First-principles data

With DD-PBE0 on HSE06 geometries, we obtain for a V_O center in sinoite (N2OSi2) (net charge +1, electron spin 1/2, roughly Cs local symmetry) (remark: this charge is never the stable one) a spin population summed over all N atoms of 0.33 electrons, a spin population summed over all O atoms of 0.03 electrons and a spin population summed over all Si atoms of 0.65 electrons. Calculations on a N_O center in anatase (O2Ti) (net charge 0, spin state S = 1/2, defect symmetry ~C2v) with HSE06 (remark: this charge is never the stable one) yield a spin population summed over all N atoms of 0.84 electrons, a spin population summed over all O atoms of 0.19 electrons and a spin population summed over all Ti atoms of -0.03 electrons. With HSE06, we obtain for Pt on Si's site in β-Si3N4 [P63/m] (charge -1, spin 1/2, about C1 symmetry) a spin population summed over all N atoms of 0.40 electrons, a spin population summed over all Pt atoms of 0.54 electrons and a spin population summed over all Si atoms of 0.05 electrons. Calculations on a N_O center in rutile O2Sn (q = +1, S = 1, approx. Cs point group) with PBEsol on HSE06 geometries (remark: this charge is never the stable one) yield a spin population summed over all N atoms of 1.46 electrons, a spin population summed over all O atoms of 0.55 electrons and a spin population summed over all Sn atoms of -0.01 electrons. With DD-PBE0 on HSE06 geometries, we obtain for N on O's site next to a vacancy of Zn in wurtzite ZnO [P63mc] (charge +1, spin 1, about C1 symmetry) a spin population summed over all N atoms of 0.86 electrons, a spin population summed over all O atoms of 0.96 electrons and a spin population summed over all Zn atoms of 0.17 electrons.